1. SiC (space group P63mc), B on C's site at the threading edge (a-type) dislocation, 4H polytype, Burgers vector 1/3⟨11-20⟩, line along [0001], glide plane (1-100), lowest core structure found, one defect per 10.1 Å of line: r2SCAN meta-GGA distance from B to its nearest atom (at the core, charge 0) 1.65 Å, Löwdin charge of B (at the core, charge 0) -0.60 e, Hirshfeld moment of B (at the core, charge 0) 0.08 μB, distance of its best site from the core's centre (charge 0) 0.6 Å, excess Voronoi volume of its best site in the clean core (charge 0) 17.8 %